Within r²SCAN, Rb₂CuAuO₄ (space group Amm2) is found to have an electron effective mass m* of 2.10 m_e.

Within r²SCAN, CaCdPb (space group P6̄2m) is found to have a plasma frequency ωp of 2.09 eV, an rms Fermi velocity ⟨v_F²⟩^(1/2) of 5.01 ×10⁵ m/s, an interconnect figure of merit ρλ of 58.6 ×10⁻¹⁶ Ω m², a lowest plasma frequency ωp of 1.95 eV, an ωp,max of 2.16 eV and a best-axis ρλ of 54.7 ×10⁻¹⁶ Ω m².

Mg2ZrNbN4 (space group P2/m) was studied in r²SCAN, where its average Bader volume of Mg equals 4.8 Å^3, its average Bader volume of Zr equals 10.3 Å^3, its average Bader volume of Nb equals 10.5 Å^3 and its average Bader volume of N equals 14.3 Å^3.

Fe₂NbAl (space group P4/mmm) was studied in r²SCAN, where its R(450 nm) equals 56 %, its R(550 nm) equals 57 %, its R(633 nm) equals 59 % and its R(650 nm) equals 59 %.

Cu₂O₃ (space group Cmmm) was studied in r²SCAN, where its mean imaginary part of the interband dielectric function from 800 to 2500 nm equals 19.

W2RuIr (space group Pmma) was studied in r²SCAN, where its average Bader volume of W equals 13.6 Å^3, its average Bader volume of Ru equals 15.1 Å^3 and its average Bader volume of Ir equals 17.0 Å^3.

BaCu₂Zn₅ (space group Immm) was studied in r²SCAN, where its mean Bader effective charge QB of Ba equals 1.20 e, its mean Bader effective charge QB of Cu equals -0.49 e and its mean Bader effective charge QB of Zn equals -0.05 e.

SrO₂ (space group C2/c) was studied in r²SCAN, where its B0 equals 77 GPa.

K₃Np₂TiS₆ (space group C2/m) was studied in r²SCAN, where its valence band effective density of states Nv at 300 K equals 3.7e+19 per cm³, its splitting between the top valence band and the next same-spin band equals 0.08 eV and its energy separation between the spin-up and spin-down valence-band maxima equals 2.00 eV.

Within r²SCAN shifted to the HSE06 gap, Na2O (space group Fm-3m) is found to have a refractive index n (λ → ∞) of 1.63, an electronic contribution to the dielectric constant of 2.67, a refractive index at 589 nm of 1.69, an Abbe number of 15, a direct optical absorption onset E_onset at 1 μm⁻¹ of 3.50 eV and a calculated onset energy in excess of the band gap Eg of 0.01 eV.

Sn(SCN)₂ (space group P1̄) was studied in r²SCAN+rVV10, where its electron effective mass m* equals 1.50 m_e.

ScCrRu2C (space group P4/mmm) was studied in r²SCAN, where its closest Cr–C contact distance equals 1.98 Å, its closest Ru–C contact distance equals 2.05 Å and its closest Sc–Ru contact distance equals 2.85 Å.